DFT results

TaWS3Te (P3m1), +3% uniaxial strain along [1-100], other dimensions held
functional: rVV10
remark: without LO-TO splitting
highest optical phonon frequency at Γ: 371 cm-1

TiRhAg2 (I4/mmm)
functional: PBEsol
remark: without LO-TO splitting
highest optical phonon frequency at Γ: 232 cm-1